When the band of the O-H stretch of weakly hydrogen-bonded OH bonded to Si (one mode per cell) at the reacting site after the step O-Mo(NMe2)3* → O-MoH(NMe2)2* + MeN=CH2 (earlier: Mo(NMe2)4 binds at O-H and loses NMe2 as HNMe2) on α-cristobalite SiO2(101) with 4.9 single silanols per nm² (1.6 nm² cell) is calculated with PBEsol (remark: not checked against measurements; the product may have lower forms; rough, from few k-points), the per-cell infrared absorption intensity summed over x and y in the surface plane is 1500 km/mol.
When the band of the Si-B stretch of BH2 bonded to two Si (one mode per cell) at the reacting site after the step BH3(g) → BH2* + H* (at neighbouring atoms of two dimers in one row (bare Si and bare Si)) on Si (001) (2×1 phase, H-capped elsewhere) (simulation cell of 2.4 nm²) is calculated with r²SCAN+rVV10 (remark: not checked against measurements; the product may have lower forms), the IR band intensity per simulation cell (electric field along the surface normal) is 0.0 km/mol.
When the band of the symmetric N-H stretch of weakly hydrogen-bonded NH2 bonded to two Hf (2 modes per cell) at the reacting site after the step N-H* + HfCl4 → N-HfCl3* + HCl on m-HfO$_2$(001), aminated, with bridging NH$_2$ and bridging OH densities of 3.8 and 3.8 per nm² respectively (simulation cell of 1.1 nm²) is calculated with rev-vdW-DF2 (remark: not checked against measurements; the product may have lower forms), the IR band intensity per simulation cell (electric field along the surface normal) is 19 km/mol.
When the band of the rock of CH3 bonded to N (the 3rd highest in wavenumber of 3 such; 2 modes per cell) at the reacting site after the step N-H* + Mo(NtBu)2(NMe2)2 → N-Mo(NtBu)2(NMe2)* + HNMe2 on (0001) surface of β-Si$_3$N$_4$ bearing 6.0 NH$_2$ and 6.0 NH per square nanometer (simulation cell of 1.5 nm²) is calculated with rev-vdW-DF2 (remark: not checked against measurements; the product may have lower forms), the IR band intensity per simulation cell (electric field along the surface normal) is 0.6 km/mol.